{"formula": "defect chalcopyrite zinc gallium telluride", "sg": "I-4", "xc": "r²SCAN's harmonic phonons", "fixed-lattice zero-point renormalisation (ZPR) of the bandgap using r2SCAN phonons [meV]": -48, "electron–phonon band gap shift at room temperature from r2SCAN phonons, excluding thermal expansion [meV]": -153}